Calculated properties

Formula; Case; Method; Remark; Length of the breaking C-Si bond in the transition state [angstrom]; Magnitude of the TS imaginary frequency with the slab atoms held fixed [1/cm]; net atomic Bader charges summed over the adsorbate in the transition state [e]; ZPVE correction to the forward barrier height [eV]
reaction SiH3CH3* → CH3* + SiH3* on Si-terminated CoSi2(111) precovered with 3.4 acac per nm²; 1.49 nm² cell, acac: acetylacetonate; rev-vdW-DF2; "the layer has a lower arrangement that the search missed; the surface itself rearranges; the layer rearranges into a higher form than its reference, and a lower one may exist; the barrier may be too low, as DFT didn't follow the whole path"; 2.54; 572; -0.32; -0.08